First-principles data

- molysite (ferric chloride) (R-3): r2SCAN+rVV10 ρ 2.95 g/cm^3, E_compound − E_competing phases -208 meV/atom, cohesive energy of the solid 3.37 eV per atom [lab value: density 2.9 g/cm³ (hexagonal, 298 K), cohesive energy 277 kcal/mol (298 K)]
- Nb2Rh6B (P4/mmm): r2SCAN ρ 10.88 g/cm^3, E_compound − E_competing phases 46 meV/atom, cohesive energy of the solid 6.27 eV per atom, DOS at EF 0.53 per eV per atom
- CsCo2Se2 (I4/mmm): r2SCAN+rVV10 ρ 5.97 g/cm^3, E_compound − E_competing phases 58 meV/atom, cohesive energy of the solid 3.85 eV per atom, DOS at EF 0.50 per eV per atom
- KHgVO4 (Cmcm): r2SCAN ρ 5.06 g/cm^3, E_compound − E_competing phases 30 meV/atom, cohesive energy of the solid 4.38 eV per atom
- HfTaC (R-3m): rev-vdW-DF2 ρ 13.83 g/cm^3, DOS at EF 0.406 per eV per atom
- lithium hydride (LiH) (R3m): PBE ρ 0.68 g/cm^3, E_compound − E_competing phases 33 meV/atom, cohesive energy of the solid 2.32 eV per atom [lab value: LiH (Fm-3m): cohesive energy 467.56 kJ/mol (298.15 K, atomisation enthalpy at 298 K); LiH (rock salt, Fm-3m): density 0.77 g/cm³ (X-ray density)]
- RbAgF2 (Cmcm): r2SCAN ρ 5.08 g/cm^3, E_compound − E_competing phases 22 meV/atom, cohesive energy of the solid 3.35 eV per atom
- Mg2CoF6 (P4_2/mnm): r2SCAN+U ρ 3.67 g/cm^3, E_compound − E_competing phases 2 meV/atom
- Sc2ZrCl4 (C2/m): r2SCAN ρ 3.09 g/cm^3, E_compound − E_competing phases 6 meV/atom, cohesive energy of the solid 4.60 eV per atom
- EuCl2 (P-62m): r2SCAN+rVV10 ρ 5.08 g/cm^3, cohesive energy of the solid 4.51 eV per atom [lab value: EuCl2 (PbCl2 type, Pnma): density 4.9 g/cm³ (298 K, X-ray diffraction)]
- SrMgAl (P-62m): r2SCAN ρ 2.65 g/cm^3, cohesive energy of the solid 2.49 eV per atom, DOS at EF 0.73 per eV per atom
- Cu3BS3 (Cc): r2SCAN ρ 4.59 g/cm^3, E_compound − E_competing phases 103 meV/atom, cohesive energy of the solid 4.06 eV per atom
- cesium tetrabromopalladate(II) (Cs2PdBr4) (Cmce): r2SCAN+rVV10 ρ 4.59 g/cm^3, E_compound − E_competing phases -1 meV/atom, cohesive energy of the solid 3.09 eV per atom
- AlSbI6 (C2/m): r2SCAN+rVV10 ρ 4.48 g/cm^3, E_compound − E_competing phases 5 meV/atom, cohesive energy of the solid 2.45 eV per atom [lab value: AlSbI6 (monoclinic): density 4.39 g/cm³ (calculated from X-ray cell)]
- Sr2CuReO6 (P21/c): r2SCAN ρ 6.84 g/cm^3, cohesive energy of the solid 5.45 eV per atom
- BaZnF4 (Cmc21): r2SCAN+rVV10 ρ 5.33 g/cm^3, E_compound − E_competing phases 6 meV/atom, cohesive energy of the solid 4.69 eV per atom
- NiPtO3 (Cmmm): r2SCAN+U ρ 9.51 g/cm^3, E_compound − E_competing phases 32 meV/atom
- silver pertechnetate (AgTcO4) (I-42m): r2SCAN ρ 4.94 g/cm^3, E_compound − E_competing phases 44 meV/atom, cohesive energy of the solid 4.60 eV per atom
- Y4Se3 (Pm-3m): r2SCAN ρ 5.34 g/cm^3, cohesive energy of the solid 5.09 eV per atom, DOS at EF 0.48 per eV per atom
- Li5BO4 (Pmmn): r2SCAN ρ 2.29 g/cm^3, E_compound − E_competing phases 50 meV/atom, cohesive energy of the solid 4.78 eV per atom
- silicon diarsenide (SiAs2) (P3): r2SCAN+rVV10 ρ 4.37 g/cm^3, cohesive energy of the solid 3.64 eV per atom, DOS at EF 0.123 per eV per atom [lab value: SiAs2 (Pbam): density 4.3 g/cm³]
- Na2RuIrO6 (R3): r2SCAN+rVV10 ρ 5.93 g/cm^3, E_compound − E_competing phases 31 meV/atom, cohesive energy of the solid 4.67 eV per atom
- V2CrH6 (Immm): r2SCAN ρ 4.46 g/cm^3, E_compound − E_competing phases -6 meV/atom, cohesive energy of the solid 3.19 eV per atom, DOS at EF 0.23 per eV per atom
- lithium osmate (LiOsO3) (C2/m): r2SCAN ρ 7.23 g/cm^3
- CsBiO2 (C2/c): r2SCAN+rVV10 ρ 6.63 g/cm^3, E_compound − E_competing phases -28 meV/atom, cohesive energy of the solid 3.76 eV per atom
- W2Re4BeB2 (Pbcn): r2SCAN ρ 17.69 g/cm^3, E_compound − E_competing phases 16 meV/atom, cohesive energy of the solid 7.20 eV per atom, DOS at EF 0.47 per eV per atom
- MnAlSb2O6 (P-1): r2SCAN+rVV10 ρ 4.90 g/cm^3
- Na2CuNiO4 (C2/m): r2SCAN+U ρ 4.66 g/cm^3, E_compound − E_competing phases 27 meV/atom
- K2Cd2Te3 (Cmc2_1): r2SCAN ρ 4.31 g/cm^3, cohesive energy of the solid 2.37 eV per atom
- MnWO4 (P2/c): r2SCAN+U ρ 7.23 g/cm^3, E_compound − E_competing phases -96 meV/atom [lab value: density 7.2 g/cm³ (monoclinic, 298 K)]
- W2MoReB4 (Pmm2): r2SCAN ρ 14.03 g/cm^3, E_compound − E_competing phases 74 meV/atom, cohesive energy of the solid 7.07 eV per atom, DOS at EF 0.39 per eV per atom
- Ti3Re4Ni2 (I4/mmm): r2SCAN ρ 13.24 g/cm^3, cohesive energy of the solid 6.34 eV per atom, DOS at EF 0.50 per eV per atom